Computed values

When orthorhombic ZnMgO2 (space group Cmmm, No. 65) is calculated with MACE-MPA-0 (machine-learned potential), the volume is 12.8 Å³/atom.
We ran PBE on monoclinic InSc3Y2N6 (space group Cm, No. 8) and found that its cell length a is 17.18 angstrom, its b-axis length is 3.321 angstrom and its c is 5.716 angstrom.